DFT results

Calculations on Cl3 I1 Ta1 (#71) with r2SCAN+rVV10 yield a number of electrons in occupied 5d states per Ta atom of 3.6, a number of electrons in occupied 5p states per I atom of 5.2, a centroid of the occupied I 5p PDOS (E_VBM = 0) of -1.78 eV, a number of electrons in occupied 3p states per Cl atom of 5.3 and a centroid of the occupied Cl 3p PDOS (E_VBM = 0) of -3.48 eV.
Calculations on Sc2CrH6 (Fm-3m) with r2SCAN shifted to the HSE06 gap yield a static refractive index n(0) of 3.17, an electronic part of the relative permittivity (εel) of 10.0, a n(589 nm) of 3.45, a direct absorption onset at α = 1 μm⁻¹ of 1.49 eV, a theoretical blueshift of the absorption onset from the bandgap of 0.05 eV and a direct absorption onset at α = 10 μm⁻¹ of 1.63 eV.
With DFT (r2SCAN), we obtain for Ca2MgSn8 (P4/mmm) an E_f of -0.23 eV per atom.
Calculations on RbCeScCl6 (C2/c) with hybrid DFT (HSE06) yield a highest Ce on-site moment magnitude within atom-centered spheres of 1.09 μB and a highest Sc on-site moment magnitude within atom-centered spheres of 0.51 μB.
With DFT (r2SCAN), we obtain for ScNiAs2 (P4/nmm) a lightness (L*) of 78, an a* (CIELAB colour) of 4, a colour coordinate b* of 1 and a C*ab of 4.
Calculations on Ir-193 Moessbauer spectrometry of Al2 Fe2 Ir2 Ta1 Ti1 (#115) with DFT (r2SCAN) yield an Ir isomer shift δ (vs. Ir metal) of 1.15 mm/s.
With DFT (r2SCAN), we obtain for Ce1 Lu3 Ru3 (#160) a free-carrier plasma energy without interband screening of 3.13 eV, an unscreened plasma energy (minimum over polarisation directions) of 2.97 eV, a lowest-energy plasmon of 13.79 eV, a solar absorptance αs (opaque) of 45 %, a luminous transmittance T_lum for a 10 nm thin film of 19 % and a width of the photon-energy range with hyperbolic dispersion of 0.00 eV.
With r2SCAN+rVV10, we obtain for C₁₃H₁₀CdFNO₅ (#2) a number of electrons in occupied 2p states per C atom of 2.6, a centroid of the occupied C 2p PDOS (E_VBM = 0) of -4.67 eV, a number of electrons in occupied 2p states per O atom of 4.8, a centroid of the occupied O 2p PDOS (E_VBM = 0) of -3.00 eV, a number of electrons in occupied 2p states per F atom of 5.3 and a centroid of the occupied F 2p PDOS (E_VBM = 0) of -5.32 eV.
Calculations on Al3 Au2 La2 (#12) with DFT (r2SCAN) yield a lightness (L*) of 81, an a* (CIELAB colour) of 0.00, a colour coordinate b* of 3 and a C*ab of 3.
Calculations on Pd2 Pt1 Te6 (#12) with r2SCAN+rVV10 (remark: elastically unstable) yield an elastic modulus c44 of 13.8 GPa, an elastic modulus c55 of 28.0 GPa, an elastic modulus c66 of 10.2 GPa, an elastic modulus c15 of 10.0 GPa, an elastic modulus c25 of 13.1 GPa and an elastic modulus c35 of 9.9 GPa.
With DFT (r2SCAN), we obtain for lanthanum niobate (#13) a number of electrons in occupied 2p states per O atom of 4.8 and a centroid of the occupied O 2p PDOS (E_VBM = 0) of -1.99 eV.
Calculations on Au1 Rh4 Sc5 (#123) with DFT (r2SCAN) yield a reflectivity (450 nm) of 29 %, a reflectivity (550 nm) of 41 %, a reflectivity (633 nm) of 60 % and a reflectivity (650 nm) of 62 %.
With DFT (r2SCAN), we obtain for YPdIn (Pnma) a Re εr at 633 nm wavelength of -3.2 and an imaginary part of the dielectric constant at a wavelength of 633 nm of 19.
With r2SCAN+rVV10, we obtain for NpSbTe (P4/nmm) a maximum sphere-projected spin moment of 3.80 μB.
Calculations on Rh3Cu (I4/mmm) with DFT (r2SCAN) yield a shortest Rh–Cu bond length of 2.65 angstrom and a Rh–Rh nearest-neighbor distance of 2.65 angstrom.
With DFT (r2SCAN), we obtain for IrGe2 (Pnnm) a mean atomic volume of 17.1 A^3/atom.
With DFT (r2SCAN), we obtain for Au4 Ba3 Sr1 (#229) an imaginary dielectric function ε2 (interband only) at 3 eV of 2.2 and an imaginary dielectric function ε2 (interband only) at 5 eV of 5.7.
With DFT (r2SCAN), we obtain for Al1 Cu2 Y1 (#194) a shortest Cu–Al bond length of 2.54 angstrom and a shortest Y–Cu bond length of 2.82 angstrom.
Calculations on Al1 Sn2 Y2 (#71) with DFT (r2SCAN) yield a mean atoms-in-molecules (AIM) charge on Y of 1.55 e, a mean atoms-in-molecules (AIM) charge on Al of 0.19 e and a mean atoms-in-molecules (AIM) charge on Sn of -1.64 e.
Calculations on GdCuW2O8 (P-1) with DFT (r2SCAN) yield a mean atoms-in-molecules (AIM) charge on Gd of 2.29 e, a mean atoms-in-molecules (AIM) charge on Cu of 0.86 e, a mean atoms-in-molecules (AIM) charge on W of 3.04 e and a mean atoms-in-molecules (AIM) charge on O of -1.15 e.
Calculations on B6 Ca1 O18 Sr6 Zr1 (#148) with r2SCAN with spin–orbit coupling yield a r2SCAN-calculated gap including spin-orbit effects of 4.85 eV.
Calculations on Cu4 Sc5 Zn1 (#123) with DFT (r2SCAN) yield an elastic shear modulus of 45.7 GPa, a Young modulus of 118 GPa, a Poisson's ratio of 0.29, a crystallographic density Dx of 5.24 g/cm³, a B of 92.9 GPa and an A^U of 0.36.
With DFT (r2SCAN), we obtain for Sc5Mg2Pt2In (P4/mbm) a lightness (L*) of 76, an a* (CIELAB colour) of -2, a colour coordinate b* of 2 and a C*ab of 3.
With DFT (r2SCAN), we obtain for Ni1 Sc6 Se5 (#12) a reflectivity (450 nm) of 31 %, a reflectivity (550 nm) of 26 %, a reflectivity (633 nm) of 28 % and a reflectivity (650 nm) of 29 %.